{"compound": "WAg3", "space_group": "Pm-3m", "method": "r2SCAN", "density [g/cm³]": 12.39, "mean distance to the nearest neighbour [Å]": 2.886, "lattice constant a [Å]": 4.081, "mean distance from the W site to its 12 nearest neighbours [Å]": 2.886}